compound  symmetry  system  method  remark  calculated band gap E_g [eV]  measured
GaZnMn4C2  P-6m2  -  r²SCAN  -  0.00  -
Zr4Mg5  I4/mmm  biaxial ε_∥ = +2%, (110) plane  HSE06  -  0.00  -
ordered Cd0.4Zn0.6S0.6Te0.4  R3m  -  r²SCAN  -  0.82  -
ordered ScBiTe0.5Se0.5  P4mm  biaxial ε_∥ = -1%, (100) plane  r2SCAN+rVV10  -  0.00  -
C2HgN2  I-42d  4 GPa  LDA  -  4.23  -
C6H8B2Te4  P-1  -  DSH  -  3.25  -
Ge4H8N2S2  C2/c  -  HSE06  -  3.53  -
Mg2MoInO6  R3  -1% biaxial strain in the (0001) plane  LDA  -  0.00  -
Cu6Sc2Ge  C2/m  under uniaxial strain of +3% in the [100] direction, other dimensions fixed  r²SCAN  -  0.00  -
CaRb2Se2O8  R-3m  biaxial ε_∥ = -0.75%, (0001) plane  DSH  -  8.61  -
zinc sulfide  Cmcm  -  LDA  -  0.15  ZnS (zincblende, F-43m): band gap = 3.66 eV (300 K, direct)
NbRb3Se3Te  Cmc21  Cm configuration, 40% heteroatomic pairs  DD-RSH-CAM  -  3.18  -
ScSbS  P4/nmm  +3% uniaxial strain along [001]  HSE12  -  0.00  -
TaVS2Se2  R3m  on the lattice of TaMoS2Se2  rMS-RPBEl  -  0.00  -
ordered Mo0.75W0.25Te2  Imm2  +1.5% equibiaxial strain in (010), other strain components zero  r2SCANh  -  1.18  -
Al3CuPtRh  Pmm2  -  r²SCAN  -  0.00  -
KFr3Br4  Cmmm  uniaxial strain ε = -1.5% along [010]  DD-r2SCANH  -  6.66  -
Ga2TiZn  P4/mmm  -  optB88-vdW  -  0.00  -
CrFe5Zn2  I4/mmm  -  PBEsol+SOC  doubtful  0.00  -
CdPb5SeTe5  P3m1  at the lattice parameters of Pb5ZnSeTe5  PBEsol  -  0.43  -
PdFe5Pt2  Imm2  -  r²SCAN  -  0.00  -
SnPbSb2O8  C2/m  -  HSE06  -  2.55  -
SbNSe  P21/c  -  HSE06+D3(BJ)  -  1.50  -
potassium hexafluorobromate  R-3m  -  AM05  -  3.57  -